hexagonal Li₃P was studied in SCAN, where its mean electron mass equals 0.31 m_e. BiSb₃S₄Te₂ in Cm was studied in GAM, where its mean electron mass equals 0.37 m_e.